First-principles data

Within DFT (PBE), ordered In₀.₅Al₀.₅F₂ [C222₁] is found to have a calculated smallest direct band-gap energy Eg,dir of 4.19 eV.
TlAuCl₂ [Pa3̄] was studied in r2SCAN meta-GGA, where its bulk modulus equals 14 GPa.